Calculated properties

Calculations on Sr$_{2}$Os$_{4}$GeP$_{3}$ [Amm2] with DFT (r2SCAN) yield a largest Os–ligand distance in the first coordination shell of 2.466 Å.
Calculations on OsGaO4 [P21/c] (+1% biaxial strain in the (100) plane) with DFT (r2SCAN) yield a largest Os–ligand distance in the first coordination shell of 1.995 Å and an ε$_{zz}$ (z normal to the (100) plane) of -0.758 %.